Relaxed structures from a DFT study of interstitial Si near the interface of HfO2/SiO2 on Si(001)

They can include metastable forms and reference structures, such as a clean host or a free molecule. Learned potentials proposed many of the starting structures, and made any amorphous part.

A periodic cell (H4Hf33O130Si123, charge +2), relaxed in r2SCAN:
290
Lattice="10.8885 0 0 0 10.8885 0 1.0762 -0.3654 37.9438" pbc="T T T"
O 2.853 2.743 0.096
O 8.318 8.122 0.152
Si 4.034 3.864 0.288
Si 9.46 9.278 0.265
Si 1.6 1.74 0.406
Si 2.002 7.058 0.397
Si 4.096 9.39 0.395
Si 7.206 6.981 0.485
Si 7.514 1.805 0.563
Si 9.18 3.585 0.585
Si 0.236 8.159 1.542
Si 2.828 0.058 1.595
Si 5.672 2.785 1.639
Si 8.48 0.028 1.709
Si 3.031 5.47 1.723
Si 5.63 8.204 1.72
Si 0.102 2.775 1.831
Si 8.311 5.394 1.778
Si 4.265 1.387 2.96
Si 9.777 6.805 2.987
Si 1.526 9.548 2.986
Si 7.024 9.582 3.031
Si 6.924 4.116 3.138
Si 1.553 4.168 3.059
Si 4.345 6.819 3.119
Si 9.782 1.31 3.179
Si 5.62 0.039 4.366
Si 2.921 2.748 4.359
Si 8.342 2.722 4.421
Si 0.206 5.503 4.426
Si 2.907 8.204 4.37
Si 8.394 8.178 4.353
Si 0.251 -0.037 4.479
Si 5.644 5.477 4.519
Si 4.273 9.56 5.747
Si 1.598 1.387 5.774
Si 6.968 1.382 5.76
Si 4.242 4.094 5.781
Si 9.721 4.109 5.758
Si 1.557 6.863 5.764
Si 7.049 6.851 5.79
Si 9.723 9.513 5.775
Si 2.939 0.033 7.146
Si 8.348 0.017 7.087
Si 0.201 2.745 7.109
Si 5.621 2.742 7.123
Si 2.898 5.486 7.108
Si 8.382 5.467 7.149
Si 5.649 8.206 7.115
Si 11.081 8.177 7.146
Si 9.702 1.379 8.449
Si 4.294 1.395 8.515
Si 1.547 4.134 8.465
Si 6.983 4.099 8.477
Si 4.275 6.827 8.464
Si 9.73 6.829 8.523
Si 1.553 9.548 8.484
Si 7.009 9.573 8.474
Si 11.038 0.005 9.81
Si 8.333 2.721 9.825
Si 2.923 2.803 9.821
Si 5.626 5.466 9.831
Si 2.931 8.192 9.834
Si 8.35 8.216 9.848
Si 5.673 0.034 9.853
Si 11.09 5.46 9.862
Si 1.526 1.406 11.072
Si 4.287 4.131 11.241
Si 9.675 4.097 11.163
Si 1.568 6.839 11.204
Si 6.959 6.859 11.173
Si 4.326 9.543 11.182
Si 9.685 9.572 11.249
Si 7.011 1.372 11.259
Si 2.938 0.099 12.38
Si 11.021 2.676 12.45
Si 8.33 5.512 12.488
Si 5.649 2.746 12.603
Si 2.945 5.533 12.596
Si 5.647 8.184 12.621
Si 11.088 8.204 12.551
Si 8.308 -0.009 12.69
Si 1.51 4.066 13.711
Si 1.636 9.63 13.738
Si 4.266 1.328 13.89
Si 6.993 4.185 13.902
Si 9.698 6.843 13.883
Si 9.725 1.362 13.972
Si 4.226 6.921 14.066
Si 6.969 9.498 14.126
Si 2.611 2.514 15.027
Si 10.912 5.235 15.039
Si 8.658 3.095 15.134
Si 0.525 0.21 15.157
Si 3.265 8.805 15.204
Si 5.075 10.427 15.215
Si 5.852 5.744 15.282
Si 8.19 7.852 15.406
O 1.549 1.406 15.602
O 9.805 4.157 15.672
O 7.025 6.767 15.795
H 0.788 5.887 16.13
O 3.085 3.263 16.403
O 7.901 2.538 16.485
H 5.342 -0.028 16.621
O 11.185 10.288 16.582
O 5.211 5.205 16.703
O 2.506 8.706 16.7
O 8.891 8.13 16.892
Si 1.272 9.38 17.516
Si 2.548 3.317 17.913
Si 7.88 2.883 18.041
O 1.076 4.019 17.999
O 10.005 5.957 18.011
Si 9.772 7.553 18.114
Si 5.231 4.649 18.188
O 11.222 8.243 18.185
O 6.532 3.708 18.439
O 9.291 3.522 18.502
O 2.52 1.863 18.592
Si 10.547 4.55 18.602
O 3.79 4.071 18.662
O 7.735 1.478 18.831
O 1.885 10.227 18.761
O 5.391 5.824 19.336
Si 1.941 0.733 19.559
O 8.988 7.859 19.553
O 11.31 1.231 19.961
O 6.69 10.275 20.026
Si 7.566 0.725 20.203
O 10.831 4.754 20.186
O 8.991 0.421 20.922
O 2.792 0.579 20.93
Si 5.198 5.718 20.907
Si 9.224 8.008 21.134
Si 10.427 1.084 21.276
O 8.005 4.159 21.267
Hf 6.056 8.94 21.294
O 6.832 1.7 21.358
O 5.364 4.093 21.53
O 3.717 5.967 21.535
O 6.269 6.751 21.505
O 10.393 8.946 21.593
Hf 9.942 4.53 21.85
O 9.277 6.558 21.93
Si 6.943 3.251 22.015
O 4.206 8.45 21.979
O 7.888 8.567 21.997
O 1.651 7.645 22.134
O 10.18 2.467 22.166
O 2.661 3.223 22.232
Si 3.153 7.269 22.368
O 11.222 0.296 22.462
Si 4.163 3.558 22.622
O 5.607 10.363 22.602
Hf 2.869 0.934 22.875
O 4.698 2.045 23.017
O 11.385 4.965 23.203
Hf 0.696 9.146 23.154
Hf 7.637 6.735 23.288
O 2.576 9.876 23.431
Hf 6.556 1.021 23.595
O 6.462 5.179 23.783
O 3.939 4.496 23.936
O 8.887 4.864 23.921
O 1.561 1.882 23.964
O 3.435 7.173 24.029
O 5.972 7.746 24.093
Hf 4.546 9.295 24.138
Hf 10.451 1.516 24.214
O 8.428 1.675 24.169
Hf 1.85 3.894 24.251
O 11.475 7.754 24.655
Hf 10.426 5.965 24.849
O 8.782 7.407 24.794
O 10.687 10.495 24.784
Hf 7.428 3.686 24.885
O 3.794 0.487 25.008
Hf 5.083 6.052 25.034
O 6.265 10.308 24.966
O 6.242 1.971 25.303
O 10.97 3.231 25.334
O 1.424 5.505 25.57
O 2.713 3.085 25.989
O 5.607 4.213 25.965
Hf 2.179 7.356 26.002
O 3.763 8.807 25.98
Hf 4.548 2.443 26.29
O 6.736 6.313 26.349
O 3.78 6.1 26.543
O 8.59 9.694 26.579
O 9.793 5.979 26.7
O 1.47 0.808 26.837
O 7.975 3.675 26.832
Hf 8.335 7.553 26.833
O 1.29 9.122 26.85
Hf 10.501 10.382 26.825
Hf 3.024 10.493 26.841
O 9.943 1.447 26.919
Hf 6.754 10.491 26.877
Hf 0.966 2.743 27.231
O 4.782 0.669 27.411
O 6.473 8.7 27.626
Hf 6.553 4.843 27.866
O 7.33 1.06 28.136
O 1.944 6.962 28.081
O 9.98 7.945 28.086
O 5.053 3.241 28.161
O 10.396 3.907 28.229
Hf 8.884 2.472 28.325
O 2.336 3.801 28.361
Hf 3.292 5.569 28.533
O 8.018 6.135 28.565
Hf 9.955 5.843 28.849
O 2.79 9.738 28.817
O 5.229 6.222 28.878
O 10.636 10.359 28.889
Hf 0.841 8.535 29.012
Hf 5.709 1.657 29.344
O 0.976 1.888 29.331
O 7.331 3.435 29.39
Hf 5.768 8.178 29.463
O 5.479 10.429 29.75
O 3.776 1.468 29.889
O 11.13 6.933 30.133
O 9.313 1.882 30.224
Hf 2.411 2.952 30.257
O 2.973 5.093 30.409
O 7.394 8.123 30.404
Hf 3.589 10.319 30.514
Hf 10.927 0.518 30.604
O 9.574 4.692 30.746
O 4.354 8.402 30.848
O 0.975 9.378 30.894
O 5.868 2.517 31.248
Hf 7.97 3.265 31.404
O 1.991 0.874 31.589
O 1.077 3.692 31.651
Si 10.607 4.514 31.979
O 7.076 4.937 32.048
Si 7.746 8.377 31.97
O 3.524 3.361 32.098
O 9.214 7.821 32.196
Hf 11.211 7.877 32.189
O 9.911 0.107 32.269
O 2.419 7.208 32.294
O 7.511 9.936 32.282
Si 4.864 2.596 32.549
Hf 2.55 5.182 32.514
O 7.83 1.69 32.566
O 11.269 5.817 32.642
O 3.237 9.834 32.667
O 6.514 7.587 32.779
Si 8.43 0.241 32.918
O 4.307 1.101 32.883
O 4.736 5.941 32.949
Si 2.788 0.478 32.994
O 9.757 3.594 33.042
Hf 4.074 7.949 33.02
Si 6.39 5.922 33.105
O 5.474 3.327 33.859
O 11.2 8.748 33.941
O 1.944 0.771 34.295
O 2.459 5.198 34.45
O 8.255 0.072 34.528
O 7.21 5.809 34.495
Si 9.987 3.432 34.729
O 3.425 7.607 34.834
O 11.516 2.873 35.022
O 8.776 2.509 35.213
O 9.261 7.467 35.21
O 3.494 2.541 35.287
O 9.657 4.915 35.254
Si 1.965 1.952 35.434
Si 5.12 2.802 35.396
Si 10.747 8.154 35.378
O 6.197 1.565 35.511
Si 8.501 6.057 35.477
Si 2.437 6.45 35.483
Si 7.809 1.241 35.563
O 11.818 6.986 35.7
O 5.443 3.819 36.617
O 10.807 9.236 36.602
O 1.867 1.267 36.887
O 2.847 5.883 36.933
O 8.174 0.784 37.047
O 7.872 5.991 36.961
H 5.812 9.59 37.118
H 10.724 3.623 37.184
O 4.087 7.888 37.859

A periodic cell (H4Hf33O130Si123, charge +2), relaxed in r2SCAN:
290
Lattice="10.8885 0 0 0 10.8885 0 1.0762 -0.3654 37.9438" pbc="T T T"
O 2.872 2.719 0.071
O 8.341 8.095 0.163
Si 4.043 3.851 0.278
Si 9.476 9.258 0.29
Si 1.619 1.717 0.396
Si 2.022 7.034 0.393
Si 4.12 9.362 0.385
Si 7.23 6.955 0.507
Si 7.533 1.79 0.571
Si 9.205 3.569 0.581
Si 0.266 8.143 1.547
Si 2.857 0.039 1.583
Si 5.693 2.78 1.634
Si 8.503 0.016 1.719
Si 3.055 5.453 1.723
Si 5.655 8.19 1.724
Si 0.132 2.761 1.823
Si 8.348 5.375 1.788
Si 4.294 1.373 2.953
Si 9.813 6.789 2.994
Si 1.562 9.534 2.983
Si 7.051 9.566 3.037
Si 1.583 4.149 3.06
Si 6.955 4.1 3.139
Si 4.375 6.801 3.118
Si 9.818 1.298 3.176
Si 5.654 0.031 4.366
Si 2.958 2.735 4.358
Si 8.381 2.71 4.418
Si 0.246 5.491 4.43
Si 2.945 8.193 4.367
Si 8.431 8.167 4.356
Si 5.683 5.468 4.517
Si 0.292 10.843 4.474
Si 4.313 9.548 5.745
Si 1.638 1.375 5.773
Si 7.013 1.371 5.756
Si 4.286 4.083 5.779
Si 9.761 4.097 5.756
Si 7.089 6.839 5.79
Si 1.601 6.854 5.763
Si 9.767 9.506 5.772
Si 2.984 0.024 7.144
Si 8.398 0.013 7.084
Si 0.247 2.739 7.107
Si 5.675 2.737 7.118
Si 2.951 5.483 7.105
Si 8.429 5.459 7.147
Si 0.241 8.173 7.142
Si 5.693 8.2 7.114
Si 4.351 1.387 8.501
Si 9.751 1.376 8.451
Si 1.601 4.129 8.455
Si 7.035 4.094 8.48
Si 4.326 6.822 8.47
Si 9.78 6.824 8.514
Si 1.603 9.539 8.487
Si 7.062 9.565 8.465
Si 5.73 0.027 9.841
Si 11.094 0.004 9.808
Si 8.388 2.722 9.833
Si 2.994 2.805 9.8
Si 5.684 5.465 9.836
Si 11.151 5.464 9.847
Si 2.986 8.19 9.845
Si 8.403 8.21 9.839
Si 1.609 1.407 11.044
Si 4.347 4.125 11.241
Si 9.746 4.111 11.153
Si 1.623 6.828 11.209
Si 7.02 6.86 11.177
Si 4.395 9.542 11.185
Si 9.739 9.564 11.237
Si 7.058 1.365 11.253
Si 3.017 0.114 12.371
Si 11.126 2.697 12.407
Si 8.408 5.527 12.488
Si 11.143 8.204 12.545
Si 5.704 2.74 12.608
Si 3.011 5.525 12.603
Si 5.711 8.183 12.634
Si 8.359 -0.019 12.671
Si 1.586 4.061 13.735
Si 1.711 9.632 13.701
Si 4.314 1.338 13.918
Si 9.822 1.37 13.867
Si 7.074 4.179 13.879
Si 9.757 6.869 13.906
Si 4.289 6.91 14.079
Si 7.028 9.505 14.142
Si 8.776 3.077 15.047
Si 10.981 5.253 15.035
Si 0.567 0.205 15.091
Si 2.652 2.502 15.09
Si 3.305 8.801 15.2
Si 5.122 10.423 15.224
Si 5.933 5.716 15.267
Si 8.239 7.866 15.448
O 1.587 1.374 15.629
O 9.879 4.157 15.639
O 7.079 6.762 15.784
H 0.838 5.896 16.144
O 8.107 2.373 16.359
O 3.118 3.235 16.478
O 11.128 10.219 16.455
H 5.389 -0.039 16.632
O 5.337 5.104 16.67
O 2.497 8.715 16.672
O 8.875 8.134 16.966
Si 1.234 9.394 17.442
Si 8.028 2.673 17.918
Si 2.622 3.416 17.993
O 1.157 4.152 18.047
O 9.996 5.963 18.043
Si 5.443 4.508 18.141
O 6.576 3.343 18.24
Si 9.781 7.561 18.177
O 11.229 8.265 18.186
O 9.346 3.478 18.439
O 8.022 1.218 18.638
Si 10.565 4.556 18.61
O 1.805 10.364 18.607
O 3.938 4.145 18.681
O 2.473 2.014 18.764
O 6.042 5.6 19.22
Si 1.798 0.783 19.528
O 9.057 7.85 19.657
O 11.143 1.22 19.936
Si 7.514 0.693 20.049
O 6.68 10.195 19.969
O 10.792 4.743 20.208
O 6.576 1.845 20.713
Si 6.56 5.355 20.713
O 2.59 0.498 20.904
O 8.804 0.515 21.042
O 7.943 4.627 21.096
Si 9.299 8.087 21.239
Si 10.281 1.143 21.277
Hf 6.137 8.897 21.309
O 6.493 6.789 21.447
O 5.491 4.289 21.467
O 10.472 9.056 21.616
O 3.462 5.749 21.708
Hf 9.871 4.592 21.857
O 4.365 2.483 21.963
Si 6.015 2.685 21.965
O 4.277 8.316 21.983
O 10.079 2.552 22.144
O 9.406 6.675 22.1
O 7.963 8.653 22.082
O 2.298 3.436 22.241
Si 3.777 4.176 22.174
O 1.718 7.804 22.157
Si 3.148 7.187 22.364
O 11.093 0.393 22.482
Hf 2.902 1.213 22.703
O 5.745 10.285 22.712
Hf 0.803 9.295 23.161
O 11.303 5.05 23.257
Hf 7.651 6.714 23.339
O 2.7 10.126 23.479
O 6.493 5.101 23.751
O 3.871 4.441 23.854
Hf 6.565 0.812 24.025
O 1.566 1.877 23.995
O 8.875 4.932 23.987
O 3.418 7.206 24.067
O 5.944 7.66 24.078
Hf 4.512 9.194 24.082
Hf 10.438 1.539 24.184
O 8.39 1.821 24.151
O 4.42 1.284 24.269
Hf 1.773 3.921 24.264
O 11.535 7.89 24.671
Hf 10.425 6.121 24.826
O 8.773 7.518 24.828
O 10.625 10.538 24.826
Hf 7.496 3.655 24.921
Hf 5.035 5.941 24.919
O 5.99 10.144 25.25
O 10.921 3.2 25.357
O 1.39 5.581 25.591
O 6.49 1.825 25.706
O 5.598 4.117 25.85
Hf 4.483 2.416 25.993
O 2.638 3.135 26.032
O 3.587 9.042 25.979
Hf 2.179 7.386 26.058
O 6.736 6.228 26.249
O 3.827 6.146 26.536
O 9.771 6.001 26.693
O 8.406 9.78 26.7
O 1.474 0.785 26.815
Hf 8.251 7.572 26.823
O 7.978 3.728 26.859
Hf 10.344 10.348 26.853
O 9.898 1.424 26.998
O 1.174 9.086 27.011
O 4.533 0.758 27.232
Hf 0.898 2.715 27.232
Hf 6.468 10.416 27.201
Hf 2.838 10.404 27.264
O 6.464 8.469 27.621
Hf 6.493 4.879 27.779
O 4.896 3.436 28.122
O 9.856 7.946 28.118
O 1.986 6.975 28.152
O 7.193 1.079 28.288
O 10.323 3.872 28.252
Hf 8.819 2.454 28.352
O 2.193 3.777 28.41
Hf 3.269 5.473 28.508
O 7.914 6.151 28.559
Hf 9.85 5.801 28.823
O 5.187 6.142 28.913
O 10.54 10.351 28.906
Hf 11.568 8.47 29.088
O 2.564 9.727 29.13
Hf 5.63 1.985 29.238
O 5.368 10.169 29.247
O 0.932 1.811 29.339
O 7.236 3.474 29.378
Hf 5.823 8.004 29.476
O 3.808 1.423 29.885
O 11.027 6.825 30.135
O 9.24 1.89 30.247
Hf 2.348 2.879 30.264
O 3.009 5.007 30.412
O 7.439 8.094 30.453
Hf 10.851 0.469 30.634
Hf 3.764 10.3 30.568
O 9.485 4.656 30.754
O 4.496 8.423 30.928
O 11.531 9.31 30.973
O 5.79 2.584 31.222
Hf 7.905 3.25 31.425
O 1.948 0.808 31.561
O 1.011 3.657 31.604
Si 10.541 4.463 31.961
Si 7.7 8.356 32.029
O 7.053 4.934 32.083
O 3.418 3.275 32.157
O 9.833 0.177 32.326
O 2.388 7.166 32.254
O 9.138 7.769 32.341
Hf 11.118 7.809 32.263
O 7.45 9.927 32.287
Si 4.804 2.558 32.542
Hf 2.489 5.138 32.495
O 7.689 1.677 32.581
O 3.192 9.778 32.638
O 11.223 5.743 32.653
O 4.292 1.01 32.765
O 6.46 7.571 32.828
Si 8.342 0.25 32.94
Si 2.742 0.424 32.96
O 9.708 3.534 33.032
O 4.705 5.897 32.977
Hf 4.033 7.887 33.037
Si 6.359 5.903 33.146
O 5.438 3.26 33.85
O 11.195 8.71 33.987
O 1.944 0.736 34.28
O 2.421 5.175 34.436
O 8.173 0.047 34.543
O 7.178 5.789 34.536
Si 9.954 3.388 34.722
O 3.37 7.581 34.846
O 11.485 2.822 35.006
O 8.74 2.474 35.216
O 9.633 4.878 35.236
O 3.467 2.514 35.271
O 9.246 7.436 35.251
Si 1.944 1.916 35.426
Si 5.089 2.778 35.404
Si 10.733 8.117 35.423
Si 8.488 6.022 35.5
Si 2.405 6.406 35.494
Si 7.769 1.216 35.591
O 6.158 1.541 35.551
O 11.786 6.931 35.739
O 5.423 3.82 36.599
O 10.816 9.216 36.625
O 1.867 1.235 36.881
O 2.85 5.847 36.936
O 7.886 5.944 36.993
O 8.166 0.759 37.065
H 5.837 9.554 37.104
H 10.739 3.61 37.176
O 4.114 7.855 37.847

A periodic cell (H4Hf33O130Si123, charge +1, net moment 1 μB), relaxed in r2SCAN:
290
Lattice="10.8885 0 0 0 10.8885 0 1.0762 -0.3654 37.9438" pbc="T T T"
O 2.882 2.735 0.134
O 8.346 8.115 0.197
Si 4.052 3.869 0.313
Si 9.481 9.279 0.294
Si 1.621 1.741 0.44
Si 2.023 7.049 0.406
Si 4.126 9.378 0.399
Si 7.23 6.977 0.521
Si 7.539 1.807 0.578
Si 9.213 3.585 0.602
Si 2.861 0.05 1.599
Si 0.269 8.158 1.554
Si 8.509 0.032 1.726
Si 5.703 2.791 1.653
Si 3.056 5.471 1.742
Si 5.658 8.207 1.74
Si 8.347 5.39 1.798
Si 0.131 2.78 1.86
Si 4.303 1.379 2.963
Si 9.818 6.799 2.997
Si 1.567 9.54 2.991
Si 7.06 9.58 3.044
Si 1.59 4.164 3.079
Si 4.38 6.814 3.129
Si 9.819 1.304 3.191
Si 6.962 4.11 3.151
Si 5.659 0.036 4.373
Si 2.963 2.738 4.364
Si 8.384 2.715 4.426
Si 0.247 5.5 4.437
Si 2.947 8.199 4.374
Si 8.435 8.172 4.357
Si 5.685 5.473 4.523
Si 0.296 10.844 4.48
Si 4.319 9.549 5.746
Si 1.644 1.374 5.773
Si 7.018 1.372 5.758
Si 4.291 4.083 5.78
Si 9.767 4.096 5.757
Si 7.095 6.84 5.79
Si 1.606 6.856 5.765
Si 9.773 9.504 5.772
Si 2.987 0.02 7.14
Si 8.402 0.008 7.079
Si 0.25 2.733 7.104
Si 5.679 2.734 7.113
Si 2.952 5.479 7.102
Si 8.431 5.454 7.142
Si 0.244 8.168 7.139
Si 5.696 8.195 7.111
Si 9.756 1.366 8.444
Si 1.605 4.12 8.446
Si 4.359 1.378 8.49
Si 7.04 4.086 8.471
Si 4.331 6.813 8.463
Si 9.786 6.813 8.504
Si 1.609 9.529 8.478
Si 7.067 9.557 8.457
Si 5.732 0.014 9.828
Si 11.097 -0.012 9.795
Si 8.388 2.707 9.82
Si 3.002 2.794 9.782
Si 11.15 5.448 9.835
Si 5.688 5.452 9.825
Si 2.989 8.176 9.833
Si 8.407 8.195 9.822
Si 1.623 1.388 11.016
Si 9.744 4.092 11.137
Si 7.059 1.348 11.238
Si 4.352 4.107 11.224
Si 1.626 6.809 11.191
Si 7.027 6.845 11.16
Si 4.401 9.525 11.169
Si 9.743 9.541 11.218
Si 3.021 0.094 12.35
Si 11.135 2.671 12.367
Si 8.405 5.505 12.473
Si 11.144 8.177 12.525
Si 8.359 -0.047 12.644
Si 5.703 2.72 12.592
Si 3.012 5.503 12.579
Si 5.717 8.165 12.613
Si 1.588 4.031 13.698
Si 1.719 9.602 13.67
Si 9.841 1.333 13.813
Si 4.317 1.312 13.9
Si 7.067 4.16 13.863
Si 9.764 6.835 13.886
Si 4.293 6.888 14.046
Si 7.036 9.48 14.123
Si 8.789 3.036 14.976
Si 10.99 5.213 15.01
Si 0.564 0.157 15.063
Si 2.64 2.467 15.056
Si 3.316 8.775 15.166
Si 5.13 10.398 15.202
Si 5.911 5.69 15.258
Si 8.239 7.826 15.419
O 1.577 1.335 15.586
O 9.887 4.107 15.585
O 7.065 6.736 15.749
H 0.863 5.84 16.116
O 8.123 2.273 16.245
O 3.077 3.209 16.44
O 11.131 10.16 16.417
H 5.39 -0.067 16.61
O 2.513 8.679 16.63
O 5.276 5.126 16.659
O 8.885 8.074 16.924
Si 1.231 9.321 17.408
Si 7.971 2.561 17.805
O 9.983 5.852 17.928
O 6.5 3.23 18.026
Si 2.572 3.326 17.965
O 1.095 4.034 18.035
Si 5.39 4.408 18.083
Si 9.797 7.448 18.11
O 11.249 8.142 18.09
O 9.257 3.392 18.365
O 7.957 1.087 18.47
O 3.89 4.058 18.637
Si 10.491 4.449 18.57
O 1.769 10.268 18.596
O 2.452 1.897 18.68
O 6.013 5.417 19.22
Si 1.763 0.705 19.504
O 9.095 7.695 19.585
Si 7.484 0.678 19.942
O 11.117 1.159 19.888
O 6.546 10.25 19.929
O 10.661 4.662 20.163
O 6.802 2.041 20.526
Si 6.438 5.263 20.746
O 2.542 0.442 20.878
O 8.78 0.39 20.881
Si 10.214 1.05 21.208
O 7.808 4.584 21.224
Si 9.331 7.96 21.167
Hf 6.114 8.865 21.241
O 5.317 4.106 21.464
O 6.281 6.685 21.453
O 10.441 8.999 21.529
O 3.423 5.875 21.589
Si 6.197 2.609 21.916
Hf 9.826 4.498 21.877
O 4.211 8.391 21.932
O 7.944 8.447 21.915
O 9.985 2.469 22.037
O 4.898 1.611 22.125
O 2.758 3.261 22.126
O 9.463 6.583 22.081
O 1.634 7.804 22.125
Si 3.811 4.441 22.204
Si 3.085 7.273 22.343
O 10.956 0.313 22.451
Hf 2.987 1.083 22.681
O 5.999 10.064 22.726
O 11.351 4.868 23.192
Hf 0.699 9.284 23.152
Hf 7.623 6.643 23.274
O 2.572 10.076 23.485
O 1.537 1.927 23.797
O 3.85 4.639 23.838
O 6.469 5.081 23.825
Hf 5.886 0.893 23.902
O 8.873 4.857 23.937
O 3.365 7.213 24.017
Hf 4.479 9.154 24.003
Hf 10.427 1.554 24.125
O 5.947 7.616 24.068
O 8.51 1.945 24.319
Hf 1.861 3.852 24.282
O 4.111 1.569 24.559
O 11.44 7.848 24.645
Hf 10.406 6.031 24.784
O 8.704 7.415 24.796
O 10.698 10.58 24.838
Hf 7.479 3.542 24.92
Hf 5.059 6.002 25.004
O 5.814 10.176 25.199
O 11.002 3.173 25.378
O 1.367 5.558 25.528
O 6.428 1.747 25.723
O 3.543 8.976 25.911
O 5.573 4.161 25.959
Hf 2.113 7.386 26.012
O 2.652 3.199 26.086
Hf 4.503 2.499 26.332
O 6.646 6.346 26.404
O 3.747 6.171 26.55
O 8.527 9.757 26.531
O 9.771 6.041 26.671
Hf 8.259 7.574 26.811
Hf 10.433 10.414 26.842
O 1.535 0.817 26.86
O 7.943 3.736 26.893
Hf 6.726 10.625 26.896
O 1.177 9.108 26.991
O 9.95 1.461 27.096
Hf 2.921 10.392 27.175
Hf 0.915 2.75 27.252
O 4.616 0.688 27.417
O 6.458 8.807 27.703
Hf 6.494 4.879 27.878
O 1.873 6.963 28.121
O 9.857 7.963 28.144
O 7.266 1.088 28.299
O 4.965 3.355 28.278
O 10.348 3.931 28.267
Hf 8.829 2.516 28.393
O 2.23 3.851 28.431
Hf 3.251 5.589 28.542
O 7.96 6.144 28.582
Hf 9.89 5.86 28.831
O 5.175 6.292 28.913
O 10.576 10.37 28.933
O 2.711 9.668 29.02
Hf 11.598 8.519 29.076
Hf 5.646 1.753 29.4
O 0.947 1.877 29.396
O 7.265 3.472 29.46
Hf 5.763 8.208 29.495
O 5.429 10.482 29.81
O 3.715 1.48 29.956
O 11.033 6.911 30.183
O 9.274 1.922 30.294
Hf 2.363 2.978 30.278
O 2.967 5.127 30.446
O 7.372 8.109 30.471
Hf 10.869 0.523 30.644
Hf 3.618 10.351 30.653
O 9.508 4.699 30.792
O 4.391 8.445 30.953
O 11.704 9.368 30.966
O 5.811 2.545 31.309
Hf 7.924 3.283 31.448
O 1.931 0.844 31.665
O 1.033 3.717 31.669
Si 10.556 4.522 32.004
Si 7.693 8.389 32.033
O 7.047 4.956 32.117
O 3.458 3.37 32.157
Hf 11.139 7.872 32.239
O 9.855 0.139 32.33
O 2.378 7.225 32.325
O 9.15 7.831 32.31
O 7.453 9.954 32.325
Hf 2.493 5.199 32.523
O 7.763 1.711 32.627
Si 4.799 2.608 32.595
O 11.22 5.815 32.69
O 3.202 9.834 32.761
O 4.247 1.103 32.916
O 6.467 7.605 32.859
Si 8.373 0.262 32.955
O 4.703 5.941 33.011
Si 2.724 0.475 33.062
O 9.733 3.591 33.085
Hf 4.043 7.941 33.059
Si 6.354 5.938 33.165
O 5.431 3.324 33.904
O 11.19 8.746 33.995
O 1.906 0.77 34.376
O 2.417 5.2 34.473
O 8.205 0.076 34.568
O 7.177 5.823 34.56
Si 9.96 3.437 34.758
O 3.389 7.611 34.887
O 11.488 2.881 35.077
O 8.754 2.515 35.264
O 3.466 2.552 35.346
O 9.633 4.918 35.296
O 9.244 7.473 35.274
Si 5.093 2.811 35.438
Si 10.736 8.15 35.422
Si 1.936 1.968 35.488
Si 8.482 6.062 35.517
Si 2.41 6.442 35.509
Si 7.782 1.248 35.6
O 6.169 1.577 35.577
O 11.794 6.977 35.771
O 5.432 3.841 36.647
O 10.808 9.246 36.638
O 1.854 1.283 36.946
O 2.843 5.867 36.958
O 7.87 5.988 37.012
O 8.166 0.779 37.081
H 5.844 9.57 37.12
H 10.768 3.639 37.213
O 4.121 7.869 37.875
